DFT results

scheelite hafnium germanate(001) surface / r²SCAN / ionization potential 7.88 eV